DFT results

According to RPBE//r2SCAN+rVV10, the reaction O-SiH2(NEt2)* + OH → O-SiH(NEt2)(OH)* + H (ligand's substitution by a radical; following O-H* + SiH2(NEt2)2 → O-SiH2(NEt2)* + HNEt2; the grafted Si is bonded to one O of the surface) on α-cristobalite SiO2(101) with 4.9 single Si-OH groups per nm² (A = 1.63 nm² per surface cell) (remark: not checked against measurements; an electron probably moves on adsorption; the surface has already gained unpaired spins) has a ΔE_ads before reaction (negative if bound) of -1.85 eV.

At the RPBE//r2SCAN+rVV10 level, the etch step F2(g) → F (on the site's neighbour Si) + F (on the site's own Si), with the surface's Si-Si parted (the first reaction of F2 near the Si-Si back bond of (*Si)(*SiH)SiF2; once the site has reacted with 1 HF) on Si(110), with one H on each top Si atom (1.25 nm² cell) (remark: not checked against measurements) shows an energy of adsorption before reaction (negative = favourable) of 0.05 eV and an E(product) − E(separated reactants) of -6.35 eV.